DFT results

Compound; Case; Method; Remark; Co 2p3/2 core-level binding energy (CLBE, Fermi-level reference, aligned to one measured peak) [eV]
bare Co(0001); "surface Co atom (bonded to 2 H and 9 Co; 0.1 Å above the adsorbate-free surface's top heavy atom) beside reacted H2Se (split into Se (on Co) and 2 × H (on Co)), coverage 1.19 per nm²"; RPBE ΔSCF on r²SCAN+rVV10 geometries; "its lab check passed, but had no case like this; its calibration, in a metal, may not carry over; other products may be lower; about the mean of a spin-split line"; 778.14